Calculated properties

r2SCAN run on H_O in a-InSiO (In:Si = 14:1), EF − E_CBM = 0, vs. ½O2 and ½H2 (remark: a learned potential made the glass; not checked against measurements) finished: σ(E_f) over sites, q = +1 = 0.47 eV